Computed values

crystal, system, functional, remark, change in the ferromagnetic slab's spin moment on coating [μB per molecule]
clean Co(0001), "ordered monolayer of the phosphonic acid C4H11O3P (R-PO(OH)2 → RPO3* + H2, R = butyl), 3.81 molecules per nm², 1 per cell", optB88-vdW on rev-vdW-DF2 geometries, not checked against measurements; uncertain by about 0.2 μB, 0.2
bare Ni(111), "ordered monolayer of the thiol C4H10S (R-SH → RS* + ½ H2, R = butyl), 4.81 molecules per nm², 1 per cell", BEEF-vdW on rev-vdW-DF2 geometries, not checked against measurements; uncertain by about 0.2 μB, -0.4